We ran the study of a defect (r²SCAN+rVV10, against HSE06's band edges) on the Li_i defect in WN18 (space group #147) and found that its defect's formation energy in mid-gap, under the growth that favours it is -1.14 eV and its interstitial's formation energy in mid-gap, from its element is -3.14 eV. We ran r²SCAN+rVV10 on Pd15MgLa16Sb32 (space group #121) and found that its magnetic moment is 0.00 μB per atom.